IrB in No. 187; r2SCAN; a-axis length: 3.034 Å; lattice parameter c: 2.698 Å; ρ_calc: 15.67 g/cm3; mean distance to the closest neighbouring atom: 2.211 Å; shortest interatomic distance: 2.211 Å; vs experimental value: a = 2.815, c = 2.823 Å (WC type)
SnSi4 in Imma; r2SCAN; a-axis length: 3.997 Å; lattice parameter b: 4.000 Å; lattice parameter c: 28.46 Å
MgAg2SiTe4 in No. 121, gold dopant on a silver site (Au_Ag), 1 in 8; r2SCAN; a-axis length: 6.319 Å; lattice parameter c: 12.50 Å; average bond length at the dopant site (4 nearest neighbors): 2.736 Å; per-atom volume change ΔV/V_0: -0.278 %
rock-salt CdO, carbon dopant on an oxygen site (C_O), 1 in 16; r2SCAN; a-axis length: 4.733 Å; average bond length at the dopant site (6 nearest neighbors): 2.369 Å; per-atom volume change ΔV/V_0: 0.577 %
NiAs-type TiS, phosphorus dopant on a sulfur site (P_S), 1 in 18; r2SCAN; a-axis length: 3.275 Å; lattice parameter c: 6.407 Å; average bond length at the dopant site (6 nearest neighbors): 2.470 Å; per-atom volume change ΔV/V_0: 0.330 %
La5Ge2Te in Fmmm, Bi substituting for Ge (site 2 of 2), 1 in 8; r2SCAN; a-axis length: 11.88 Å; lattice parameter b: 11.86 Å; lattice parameter c: 14.13 Å; average bond length at the dopant site (9 nearest neighbors): 3.345 Å; per-atom volume change ΔV/V_0: 1.357 %
Mo3B2 in No. 127; r2SCAN; a-axis length: 6.013 Å; lattice parameter c: 3.154 Å; vs experimental value: a = 6.002, c = 3.146 Å (D5a, tetragonal)
Pb4S3Te in No. 65, phosphorus dopant on a sulfur site (P_S) (site 2 of 2), 1 in 12; r2SCAN; a-axis length: 8.582 Å; lattice parameter b: 12.22 Å; lattice parameter c: 4.341 Å; average bond length at the dopant site (6 nearest neighbors): 2.899 Å; per-atom volume change ΔV/V_0: -0.801 %
TaNb6In in No. 200; r2SCAN; a-axis length: 5.289 Å
B4PAs2Sb in R3m, Ge substituting for B (next to 4 As), 1 in 16; r2SCAN; a-axis length: 3.471 Å; lattice parameter c: 33.94 Å; average bond length at the dopant site (4 nearest neighbors): 2.331 Å; per-atom volume change ΔV/V_0: 3.529 %
Ce5Fe2B6 in No. 166; r2SCAN; a-axis length: 5.385 Å
Sn3GeSSe7 in No. 156, antimony dopant on a selenium site (Sb_Se) (site 7 of 7), 1 in 28; r2SCAN+D3(BJ); a-axis length: 3.761 Å; lattice parameter c: 24.44 Å; average bond length at the dopant site (3 nearest neighbors): 2.757 Å; per-atom volume change ΔV/V_0: -0.285 %
Cu2NiZnTe4 in No. 121, phosphorus dopant on a tellurium site (P_Te), 1 in 16; r2SCAN; a-axis length: 5.852 Å; lattice parameter c: 11.53 Å; average bond length at the dopant site (4 nearest neighbors): 2.241 Å; per-atom volume change ΔV/V_0: -2.321 %
BaZn2Si2O7 in Cmcm, Ge substituting for Si, 1 in 4; HSE06; a-axis length: 13.03 Å; lattice parameter b: 7.988 Å; lattice parameter c: 6.645 Å; average bond length at the dopant site (4 nearest neighbors): 1.752 Å; per-atom volume change ΔV/V_0: 1.896 %
pyrite-type PbO2 in No. 205, copper dopant on a lead site (Cu_Pb), 1 in 8; r2SCAN; a-axis length: 5.294 Å; average bond length at the dopant site (6 nearest neighbors): 2.010 Å; per-atom volume change ΔV/V_0: -3.988 %
IrBiSb in P21/c; r2SCAN; a-axis length: 6.805 Å; lattice parameter b: 6.715 Å; lattice parameter c: 6.877 Å; ρ_calc: 12.19 g/cm3; mean distance to the closest neighbouring atom: 2.670 Å; interaxial angle β in the conventional cell: 115.0 °
MgTm in Pm-3m; PBEsol; a-axis length: 3.806 Å; ρ_calc: 5.822 g/cm3; mean distance to the closest neighbouring atom: 3.296 Å; shortest interatomic distance: 3.296 Å; vs experimental value: a = 3.744 Å (CsCl type, 298 K)
TiCoNiCu in No. 99; PBEsol; a-axis length: 2.969 Å; lattice parameter c: 5.301 Å; ρ_calc: 8.139 g/cm3; mean distance to the closest neighbouring atom: 2.461 Å; shortest interatomic distance: 2.452 Å
Cs2BaCd2Se4 in No. 12; HSE06; a-axis length: 17.50 Å; lattice parameter b: 4.542 Å; lattice parameter c: 8.737 Å
scheelite-type BaWO4, cadmium dopant on a tungsten site (Cd_W), 1 in 8; r2SCAN; a-axis length: 5.676 Å; lattice parameter c: 12.82 Å; average bond length at the dopant site (4 nearest neighbors): 2.143 Å; per-atom volume change ΔV/V_0: 2.176 %
orthorhombic SiSe2 in Ibam, V substituting for Si, 1 in 12; r2SCAN+D3(BJ); a-axis length: 5.805 Å; lattice parameter b: 9.933 Å; lattice parameter c: 5.824 Å; average bond length at the dopant site (4 nearest neighbors): 2.339 Å; per-atom volume change ΔV/V_0: -0.179 %
TiSiC2 in No. 160; r2SCAN; a-axis length: 3.185 Å; lattice parameter c: 31.99 Å; ρ_calc: 3.545 g/cm3; mean distance to the closest neighbouring atom: 1.936 Å; shortest interatomic distance: 1.882 Å
Sb2OSSe in No. 12; HSE06+D3; a-axis length: 11.25 Å; lattice parameter b: 4.054 Å; lattice parameter c: 10.29 Å; ρ_calc: 5.400 g/cm3; mean distance to the closest neighbouring atom: 2.300 Å; interaxial angle β in the conventional cell: 103.7 °
GdO2 in C2/m, S substituting for O (4-fold site), 1 in 16; PBEsol; a-axis length: 7.000 Å; lattice parameter b: 3.854 Å; lattice parameter c: 6.190 Å; average bond length at the dopant site (4 nearest neighbors): 2.536 Å; per-atom volume change ΔV/V_0: 5.249 %
LaPd4Se2 in No. 136, tellurium dopant on a selenium site (Te_Se), 1 in 8; r2SCAN; a-axis length: 7.856 Å; lattice parameter c: 4.210 Å; average bond length at the dopant site (6 nearest neighbors): 2.678 Å; per-atom volume change ΔV/V_0: 1.472 %
D019 Ti3In, sodium dopant on a titanium site (Na_Ti), 5.56% Na; r2SCAN; a-axis length: 5.928 Å; lattice parameter c: 4.795 Å; average bond length at the dopant site (12 nearest neighbors): 3.003 Å; per-atom volume change ΔV/V_0: 1.477 %
Y2Pt3CuGa4 in No. 21, hafnium dopant on an yttrium site (Hf_Y), 1 in 6; PBEsol; a-axis length: 5.703 Å; lattice parameter b: 5.728 Å; lattice parameter c: 10.74 Å; average bond length at the dopant site (16 nearest neighbors): 3.211 Å; per-atom volume change ΔV/V_0: -1.341 %
EuCrO3, slab cut parallel to the (001) plane, about 8 Å thick; PBEsol (remark: not the ground state); a-axis length: 5.384 Å; lattice parameter b: 7.587 Å; mean distance to the closest neighbouring atom: 1.970 Å; geometric thickness (center to center of the outermost atoms): 7.239 Å
Zr2Nb in No. 129; r2SCAN; a-axis length: 3.346 Å; lattice parameter c: 11.55 Å; ρ_calc: 7.073 g/cm3; mean distance to the closest neighbouring atom: 2.986 Å; shortest interatomic distance: 2.772 Å
Pd5Cd in P4/mmm; r2SCAN; a-axis length: 2.870 Å; lattice parameter c: 11.39 Å; ρ_calc: 11.40 g/cm3; mean distance to the closest neighbouring atom: 2.765 Å; average distance from Cd to its 12 nearest neighbors: 2.841 Å
BaLa2MnS5 in I4/mcm, Zr substituting for La, 1 in 8; PBEsol (remark: not the ground state); a-axis length: 7.815 Å; lattice parameter c: 13.40 Å; average bond length at the dopant site (8 nearest neighbors): 2.784 Å; per-atom volume change ΔV/V_0: -2.511 %
EuRhSi3 in No. 107; PBEsol; a-axis length: 4.163 Å; lattice parameter c: 9.817 Å